Calculated properties

Task: estimate the optB88-vdW//rev-vdW-DF2 result for N$_2$H$_4$ adsorbed on the Ru(0001) surface with 1.9 preadsorbed Cp ligands per nm² (simulation cell of 1.59 nm² in the surface plane) (remark: the same calculation in rev-vdW-DF2 missed its lab check on clean surfaces; the clean surface's cell may differ in width).
Answer: change in adsorption energy from the clean surface (positive if weaker) 0.45 eV

Task: estimate the RPBE//rev-vdW-DF2 result for MoOCl$_4$ on the (110) surface of molybdenum precovered with 10.7 NH species per nm² (simulation cell of 1.12 nm² in the surface plane) (remark: the same calculation in rev-vdW-DF2 missed its lab check on clean surfaces; the layer rearranges into a higher form than its reference, and a lower one may exist; an adsorbed state may be short-lived; it may split as it lands).
Answer: change in adsorption energy from the clean surface (positive if weaker) 2.74 eV